According to OFR2, Fe5Si (C2/m, no. 12) (ferromagnetically ordered) has a volume per atom of 10.9 Å^3/atom.
According to DFT-PBEsol, RuFe2AlC (P4/mmm, no. 123) (spin-parallel state) has a volume per atom of 11.1 Å^3/atom.
According to DFT-HSE06, Ti2PtCuAl2 (P-6m2) (-0.8% uniaxial strain along [1-100]) has a volume per atom of 14.9 Å^3/atom.
At the DFT (LDA) level, Sc2Ru3Co (R-3m, no. 166) (-1% [0001] uniaxial strain) shows a volume per atom of 14.6 Å^3/atom.